With DFT-r2SCAN, we obtain for CuAgO2 in C2/m, no. 12 a formation energy per atom of -0.5 eV atom⁻¹.
Calculations on InPd2Pa in P63/mmc, no. 194 with DFT-r2SCAN yield a formation energy per atom of -0.6 eV atom⁻¹.
Calculations on CdBiAgSe3 in Cmcm, no. 63 with DFT-r2SCAN yield a formation energy per atom of -0.4 eV atom⁻¹.
Calculations on SeBrF in P21, no. 4 with r2SCAN+D4 yield a formation energy per atom of -0.6 eV atom⁻¹.
Calculations on YBS3 in P21 with r2SCANh yield a formation energy per atom of -1.4 eV atom⁻¹.
Calculations on TiRhCuIn in F-43m with DFT-r2SCAN yield a formation energy per atom of -0.4 eV atom⁻¹.
With DFT-r2SCAN, we obtain for PdZrSi in Pnma, no. 62 a formation energy per atom of -1.0 eV atom⁻¹.
Calculations on ScGd2H3S3 in P-6m2, no. 187 with DFT-r2SCAN yield a formation energy per atom of -1.6 eV atom⁻¹.